compound; system; theory; remark; result
a-In-Zn-O (In:Zn = 1:3) containing an O_i defect; at a site where it rests at charge 0 as a peroxide ion, with O bonded to Zn at 2.12 Å, In at 2.16 Å, and O bonded to Zn at 1.99 Å, Zn at 2.04 Å, Zn at 2.13 Å, Fermi level at the conduction band minimum, against ½O2; DD-PBE0; "a learned potential made the glass; not checked against measurements, and a related check on crystals missed; a single hole may be bound too weakly; one site in one model"; defect formation energy E^f[X^q] for q = -1 -0.01 eV
Zr(NEtMe)4 adsorbed on Si(100)-(2×1), with one H on each dimer atom; coverage 0.42 × 10¹⁴ cm⁻², molecular state; r2SCAN+rVV10; -; "Q_Bader(adsorbate), net 0.02 e; adsorbate-induced shift of the vacuum level -0.21 eV"
anatase titanium(IV) oxide; Fe incorporated on the Ti sublattice (Fe_Ti), charge 0, spin 2, about D2d symmetry, nucleus: Fe with 6 O at 1.83 to 1.98 Å, part of the defect and with the most spin; HSE06; "transition-metal guests' couplings missed their lab check; the orbital term is left out, and may be large"; "⁵⁷Fe hyperfine coupling constant A_1 (principal values A_1, A_2, A_3 in order of increasing magnitude) -16.1 MHz; intermediate-magnitude eigenvalue of the iron-57 hyperfine A-tensor -16.1 MHz; largest-magnitude principal value of the ⁵⁷Fe hyperfine tensor -27.4 MHz; core polarisation contribution to the ⁵⁷Fe Fermi contact coupling -31.1 MHz"
gas-phase dissociative electron attachment e⁻ + GaMe(SH) → Ga(SH)⁻ + CH3; -; PBE0-D3(BJ)//ωB97X-D3(BJ); not checked against measurements; 0 K thermochemical threshold energy 0.85 eV